Barium at the indium position in ordered In0.125Al0.875N (space group Cm, monoclinic) (atomically ordered alloy) was studied in r²SCAN with HSE06 band edges (remark: this method missed its lab check), where its maximum stable charge state equals 1 e and its lowest value of q among the stable charge states equals -1 e.
An O atom (bonded to 2 In and 2 Zn; 3.03 Å from the defect) at an O vacancy with one H 3.3 Å away (charge -1; as H on metal; the missing O was bonded to 3 In and 1 Zn; the metals nearest to the vacant site are In at 1.8 Å, In at 1.9 Å, In at 2.0 Å, In at 3.4 Å and In at 3.5 Å) in amorphous In-Zn oxide (In:Zn = 2:1) was studied in DFT-r2SCAN (remark: not checked against measurements; a learned potential made the glass; metals trap two of the electrons, and in HSE06 such forms are almost never as stable as charge +1; without the cell's charged background, about 0.2 eV higher per unit of positive charge; with the core hole its sign may differ), where its initial-state O 1s core-level binding energy shift relative to the O average in the defect-free film equals 0.05 eV and its change in the atom's initial-state O 1s binding energy on introducing the defect equals -0.01 eV.
Within rev-vdW-DF2//r²SCAN+rVV10, the etch step (*N)2SiF2 + HF(g) + NH3(g) → (*N)SiF3 + *NH + NH3(g) (HF breaking the Si-N back bond, with NH3 as the proton's relay; once the site has reacted with 1 HF) on amorphous Si3N4 surface terminated with 4.3 NH2 and 4.3 NH per nm² (1.16 nm² slab cell, reaction at the Si with starting bonds of 1.59 and 1.61 Å to F and 1.73 and 1.75 Å to N, of which the 1.75 Å one is cleaved) (remark: r2SCAN+rVV10 missed its lab check on barriers; a lower path may exist; a proton is already shared or passed in the adsorbed state; its edge-sharing tetrahedra may be unusually reactive; one patch of a glass that a learned potential made; one site of one small amorphous model; the surface is metastable, as it has a lower form) is found to have an activation energy from the adsorbed state of 1.31 eV.
Within harmonic transition-state theory on rev-vdW-DF2, the decomposition of surface-bound CH3CH2I to surface-bound CH3CHI and H on Ir(111) with 7.8 coadsorbed Cl atoms per nm² (in-plane cell area 1.03 nm²) (remark: this method missed its lab check on clean surfaces' barriers; the barrier may be too high, as the path starts above the reactants' lowest state; the layer rearranges into a higher form than its reference, and a lower one may exist; the search may have missed a lower arrangement of the layer) is found to have a log10(kf/s⁻¹) at 200 °C of -2.5, a log10(kf/s⁻¹) at 300 °C of 0.1, a log10(kf/s⁻¹) at 400 °C of 1.9, a log10 of the backward rate constant in site⁻¹ s⁻¹ at 300 °C and unit coverages of 6.7 and a common logarithm of the reaction probability per surface collision from the gas phase at 300 °C, layer blocking not included of -13.2.
Mg replacing W at the (114)[1-10] STGB in C11b WSi2 (0.82 nm² per solute atom) was studied in RPBE (remark: not checked against measurements), where its change in Griffith work of interfacial separation per solute atom (Rice-Wang, negative if embrittling), solute at the energetically preferred site on either fracture surface equals -1.79 eV.
Within DD-r²SCAN, Cl on Te's site next to interstitial H in ZnTe (space group F-43m) (in its lowest form at each charge) (remark: the pair may not be bound; not checked against measurements) is found to have a transition level ε(0/+2) measured from the VBM of 0.43 eV, a pressure coefficient of the (+2/0) charge transition level with respect to the valence band edge of -94 meV/GPa and a pressure coefficient of the energy separation from the (+2/0) level up to the CBM of 200 meV/GPa.
A C atom (in C5H7O2; bonded to 2 O and 2 C) of reacted acetylacetone (enol) (split into C5H7O2 (on C) and H (on C)) on (2×1)-reconstructed bare diamond(100) surface with unbuckled dimers (adsorbed at a surface density of 0.99 × 10¹⁴ per cm²) was studied in HSE06 ΔSCF on r²SCAN+rVV10 geometries (remark: not checked against measurements; other products may be lower), where its EB(C 1s) − EB(C 1s of Hacac gas, site bonded to O and 2 C with heavy atoms at 1.25, 1.43 and 1.50 Å) equals 0.21 eV.
a complex of one sulfur vacancy and 2 hydrogen atoms near the interface of amorphous HfO2 on single-layer WS2 (1.5 Å inside the WS2 monolayer, measured from interface 1) was studied in HISS (remark: one site in one model; the passivant doesn't stay bonded at the defect; its depth differs with its charge; not checked against measurements), where its ΔE_rxn for passivation against H2 molecules at a mid-gap EF of monolayer WS2 (negative exothermic) equals -2.01 eV.
Within RPBE//rev-vdW-DF2, the reaction NiCp(NO)* → Ni(Cp)* + NO* on Ni/Si-terminated NiSi(111) precovered with 7.8 Ni per nm² (in-plane cell area 1.16 nm²) is found to have an activation barrier relative to the adsorbed reactant of 0.40 eV and a transition-state energy referenced to the vapour-phase reactant of -1.10 eV.
An O atom (bonded to 4 Zn at 1.89 to 2.05 Å) in amorphous In-Ga-Zn oxide (In:Ga:Zn = 1:3:6) (defect-free, quenched sample 7) was studied in DFT-r2SCAN (remark: such values missed their lab check; a learned potential made the glass), where its ¹⁷O quadrupolar coupling constant C_Q equals -1.95 MHz and its ηQ equals 0.69.
Within DFT-r2SCAN, GaAlAs2 (P-4m2) with Mg on 3.12% of the Al sites (3.4×10²⁰ cm⁻³) (ordered alloy, periodic array of neutral dopants, at the undoped r2SCAN lattice, no spin-orbit coupling) (remark: not checked against measurements) is found to have a computed undoped host band gap of 1.448 eV.
Within HSE06-D3(BJ)//r²SCAN+rVV10, the reaction Ba(HCOO)2* → Ba vacancy + Ba(HCOO)2(g) at a top Ba atom (originally bonded to 7 F) on BaF2(111) (1.48 nm² cell) (remark: not checked against measurements) is found to have an energy change on desorption of the etch product of 5.17 eV.
Within DFT-r2SCAN, the 9 O atoms (those within 4 Å of the defect) at an O vacancy (charge +2; the missing O was bonded to 1 In, 1 Ga and 1 Zn; nearest metals Zn at 1.8 Å, In at 2.3 Å, Ga at 2.5 Å, Ga at 3.5 Å and In at 4.0 Å) in amorphous InGaZnO4 of low density (5.24 g/cm³) (remark: not checked against measurements; a learned potential made the glass; includes a lasting rearrangement of the glass; without the cell's charged background, about 0.2 eV higher per unit of positive charge) is found to have a mean initial-state ΔEB(O 1s) relative to the same atoms with no defect of 0.27 eV.
Within rev-vdW-DF2, the reaction Al(CH3CH(CH2)CH3)(MeCp)* → Al(MeCp)* + CH3CH(CH2)CH3* on Al-terminated D023-ZrAl3(110) (remark: the saddle has no imaginary mode on a rigid slab) is found to have a d(Al–C) at the transition state for the bond being cleaved of 2.37 Å, a total net Bader charge of the adsorbed species in the TS geometry of -0.80 e and a change in forward activation energy on including zero-point energy of -0.01 eV.
Within PBEsol on r²SCAN+rVV10 geometries, a short-circuited TiN(111)/Hf0.5Zr0.5O2(001)/TiN(111) capacitor with a polar Pca2_1 film and Ti-terminated electrodes (8 cation planes thick, ordered alloy, rock-salt TiN strained to fit the film, abrupt single-domain model, polarization counted from cubic fluorite, with Ti in place of all the outermost cations at its top interface, polarized away from the top interface) (remark: not checked against measurements; the film became distorted at an interface; the reference film became distorted at an interface) is found to have a Φn(top interface) − Φn(stoichiometric top interface) of 0.34 eV.
Within r²SCAN+rVV10, layered hexagonal (held flat) AlN with Mg on 8.33% of the cation sites and Zr on 8.33% of the cation sites (clamped to the wurtzite phase's (0001) plane at 0% biaxial strain, one quasi-random Al40Mg4Zr4N48 cell) is found to have an effective coordination number of Al of 3.5, a mean bond distance of Al to its bonded neighbours of 1.836 Å, an effective coordination number of Mg of 4.1, a mean bond distance of Mg to its bonded neighbours of 1.990 Å, an effective coordination number of Zr of 4.2 and a mean bond distance of Zr to its bonded neighbours of 2.024 Å.
the reaction Rh(C2H4)2(acac)* → Rh(CH3C(O)CHC(CH2)O)(C2H4)2* + H* on Rh(211) precovered with 11.2 B per nm² (1.78 nm² cell, acac: acetylacetonate) was studied in rev-vdW-DF2, where its d(C–H) at the transition state for the bond being cleaved equals 1.48 Å, its imaginary frequency of the transition state (magnitude, rigid slab) equals 945 cm^-1, its total net Bader charge of the adsorbed species in the TS geometry equals -0.29 e and its change in forward activation energy on including zero-point energy equals -0.15 eV.
Within PBE0-D3(BJ)/SMD//B3LYP-D4, phosphorus–oxygen bond rupture in a cluster model of P2O5–SiO2 glass, PO(OH)2-OSi(OH)3, on reaction with HF in aqueous media (3 added explicit waters, c(etchant) = 1 mol/L, along the associative path) (remark: this method missed its lab check; the change with temperature is unreliable) is found to have a base-10 logarithm of the per-bond Eyring rate in s⁻¹ at 80 °C and an etchant concentration of 1 mol L⁻¹ of -5.4.
Within HISS, near-interface C_O in an a-Al2O3/a-InGaZn4O7 stack (1.9 Å from interface 1 on the amorphous InGaZn4O7 side) (remark: one site in one model; shallow levels aren't counted; includes a wider rearrangement of the stack) is found to have an equilibrium charge state for EF = E_VBM of a-InGaZn4O7 of 6 e and a most stable charge state when EF lies at the CBM of a-InGaZn4O7 of -2 e.
A freestanding 1.02-nm-diameter nanowire oriented along the [10-10] direction of Ti (space group P63/mmc, hexagonal) (24 atoms/cell) was studied in DFT-r2SCAN (remark: this method missed its lab check on elements' work functions; magnetic here, unlike the bulk, perhaps spuriously), where its workfunction ϕ equals 3.45 eV.
Within r²SCAN+rVV10, the band of the torsion of CH3 bonded to C (mixed with the skeletal bend at N bonded to two C and Si; rock of CH3 bonded to C; one mode per cell) at the reacting site after the step O-SiMe3* + SiH2(NEt2)2 → O-SiH2(NEt2)* + SiMe3(NEt2) (earlier: SiMe3(NMe2) binds at O-H and loses NMe2 as HNMe2) on α-cristobalite SiO2(101) with a single-silanol density of 4.9 nm⁻² (in-plane cell area of 1.6 nm²) (remark: not checked against measurements; the product may have lower forms; less sure, as it couples to atoms that were held) is found to have an IR intensity per cell with the field normal to the surface of 0.1 km/mol.
Within PBEsol on rescaled r²SCAN geometries, an extra H atom in amorphous Ru70Ta30 (in one cell, at the highest saddle of the easiest endless path, with nearby atoms Ru 1.74, Ta 2.07, Ta 2.15, Ta 2.49 Å away, without zero-point energy) (remark: the same calculation in r2SCAN missed its lab check on diffusion barriers; for H in metallic glasses such barriers are mostly above the measured ones; a learned potential made the glass) is found to have a per-atom activation energy of the permeation coefficient with H2 gas as the reference state of 0.09 eV and a diffusion activation energy of 0.50 eV.
Within PBEsol on HSE06 geometries, platinum at the aluminum position in wurtzite AlN (space group P63mc, hexagonal) (charge +1, spin 1, about C3v symmetry, nucleus: Pt with 4 N at 2.03 to 2.05 Å, part of the defect and with the most spin) is found to have a Voronoi atomic spin population ρ of 0.827 electrons.
rock salt GaN with As on 2.08% of the anion sites (Ga48N47As cell at its equilibrium lattice parameters) was studied in r²SCAN+rVV10, where its cell volume divided by the number of cation sites equals 19.05 Å^3.
A C atom (bonded to 3 H and C; one of 4 alike) of intact adsorbed SiH3(NiPr2) on hydroxylated monoclinic ZrO2(-111), with 4.5 bridging OH per nm² (coverage 0.75 per nm²) was studied in r²SCAN ΔSCF on r²SCAN+rVV10 geometries (remark: not checked against measurements; a bond of the surface opens), where its C 1s XPS chemical shift referenced to the C atom bonded to C and 3 H in the free SiH3(NiPr2) molecule equals -1.30 eV, its ΔBE_initial-state(C 1s) vs. C bonded to 3 H and C in SiH3(NiPr2)(g) equals -0.26 eV and its core-hole screening contribution to the C 1s binding energy shift with respect to C bound to 3 H and another C in gaseous SiH3(NiPr2) equals -1.04 eV.
Within DFT-r2SCAN, zirconium impurity atoms dissolved in Ta4N5 (space group I4/m, tetragonal) (rich limits from the elemental reference phases or the onset of spontaneous vacancy formation, neglecting secondary compound phases) (remark: not checked against measurements) is found to have an equilibrium interstitial diffusion activation energy Q in the Ta-rich limit, measured from its lowest-energy site of 5.98 eV and an equilibrium interstitial diffusion activation energy Q in the N-rich limit, measured from its lowest-energy site of 7.94 eV.
Within r²SCAN+rVV10, the reaction B-C + CH3OH → B-OCH3 + H-C of one molecule with one B-C bond in amorphous SiBCN with 8% H (modelled as Si28B24N54C8H10) (at one 1.42 Å bond picked for a low product, with the attacked B bonded to 1 N and 1 C, and the leaving C to 1 B and 2 Si at angles of 117° and 125° to the bond) (remark: this method missed its lab check on reaction energies; the glass is a bond-switching model; this glass's gap and easiest reactions may be those of defects; the molecule splits at another bond first; the attacked bond doesn't fully break) is found to have a reaction Gibbs energy at 25 °C and 1 bar partial pressure of each gas of -1.64 eV, a reaction Gibbs energy at 400 °C and 1 bar partial pressure of each gas of -0.92 eV and a reaction Gibbs energy at 900 °C and 1 bar partial pressure of each gas of 0.00 eV.
an isolated Rh adatom on Au(111) was studied in RPBE (remark: the same calculation in r2SCAN+rVV10 missed its lab check on metal adatoms; functionals disagree on its spin), where its adatom binding energy relative to the free atom (negative = bound) equals -2.741 eV.
Within r²SCAN+rVV10, the etch step *Ta + *OH + HF(g) + H2O(g) → *Ta-F + H2O(g) + H2O(g) (HF turning OH into H2O, with H2O as the proton's relay) on a-Ta2O5 with 4.7 surface OH sites per nm² (at a site with one Ta that starts bonded to O at 1.88, O at 1.89, O at 1.90, O at 1.91 and O at 2.05 Å, 1.27 nm² cell) (remark: one patch of a glass that a learned potential made; the surface is metastable, as it has a lower form) is found to have a slab HOMO energy vs. vacuum before the reaction step of -6.64 eV, a pre-reaction lowest unoccupied energy level of the slab with respect to vacuum of -2.91 eV, a slab HOMO energy vs. vacuum after reaction, with any gas-phase product removed of -7.04 eV and a lowest unoccupied eigenvalue of the reacted slab, referenced to the vacuum level, with no gas-phase products present of -3.32 eV.
the aqueous Si(GeH3)(OH)2-GeH3 + F⁻ reaction (Si–Ge cleavage, SiGe cluster model) (2 added explicit waters, c(etchant) = 1 mol/L, along the associative path) was studied in PBE0-D3(BJ)/SMD//B3LYP-D4 (remark: this method missed its lab check), where its relative Gibbs energy of the pre-reactive complex (25 °C, separated reactants as zero) equals -3.3 kJ/mol, its ΔG_TS1 relative to the sum of the isolated reactants (Si–F bond making, T = 25 °C) equals 26.5 kJ/mol, its G(first intermediate, adduct) − G(separated reactants) at 25 °C equals 12.3 kJ/mol, its Gibbs energy of the Si–Ge cleavage transition state (TS2) at 25 °C measured from the reactants at infinite separation equals 16.2 kJ/mol, its Gibbs energy of the 2nd intermediate with respect to the infinitely separated reactants at 25 °C (bond ruptured, new group attached to the centre) equals -3.7 kJ/mol and its free energy of the H-transfer transition state TS3 relative to the isolated reactants at 25 °C equals 1.7 kJ/mol.
Lithium at the gallium position adjacent to the lithium interstitial in wurtzite GaN (charge +1, spin 1, about Cs symmetry, nucleus: Ga with 4 N at 1.91 to 2.00 Å and 1 Li at 2.48 Å, 2.0 Å from the atom with the most spin) was studied in DFT-HSE06 (remark: the isotropic part lacks core polarization), where its principal value of A(⁶⁹Ga) closest to zero equals -43.0 MHz, its ⁶⁹Ga A-tensor eigenvalue of intermediate magnitude equals -47.3 MHz and its ⁶⁹Ga principal hyperfine coupling constant (largest in magnitude) equals -48.1 MHz.
Within binary-encounter-Bethe (BEB) theory on G0W0 levels//ωB97X-D3(BJ), gaseous Te(OH)(OEt) (name: ethoxo(hydroxo)tellurium) (remark: not checked against measurements) is found to have a total electron-impact ionization cross section at 10 eV of 0.492 Å², a total electron-impact ionization cross section at 12 eV of 1.19 Å², a total electron-impact ionization cross section at 15 eV of 2.76 Å², a total electron-impact ionization cross section at 20 eV of 5.89 Å², a total electron-impact ionization cross section at 30 eV of 10.4 Å² and a total electron-impact ionization cross section at 50 eV of 14.0 Å².